DFT results

formula	case	functional	remark	relaxation energy in charge state +1, from the equilibrium geometry of charge state 0 [eV]	dimensionless Huang–Rhys coupling constant S for the defect relaxing in charge state +1 from its charge 0 geometry	1D effective phonon energy ħΩ, charge +1, +1/0 CCD [meV]	relaxation energy in charge state 0, from the equilibrium geometry of charge state +1 [eV]	dimensionless Huang–Rhys coupling constant S for the defect relaxing in charge state 0 from its charge +1 geometry	1D effective phonon energy ħΩ, charge 0, +1/0 CCD [meV]
monoclinic HfO<sub>2</sub>	pair made of interstitial H and interstitial N, μ<sub>tot</sub>(q = +1) = 1 μB, μ<sub>tot</sub>(q = 0) = 0 μB, q = +1 in a metastable atomic configuration	DD-r2SCAN	one charge is never the lowest (negative U); such values missed their lab check	1.48	54	23	1.89	53	33